{"compound": "RbMoSbO6", "space_group": "Ima2", "method": "r2SCAN", "formation energy [eV per atom]": -1.97}
{"compound": "AgZnGaS3", "space_group": "C2221", "system": "(130) surface", "method": "r2SCAN", "ionization energy [eV]": 6.12}
{"compound": "Cd6Nd", "space_group": "No. 123", "system": "(1 1 2) facet", "method": "r2SCAN", "surface energy [J/m²]": 0.75}
{"compound": "As2Cd", "space_group": "No. 98", "method": "r2SCAN+rVV10", "magnetic moment [μB per atom]": 0.00}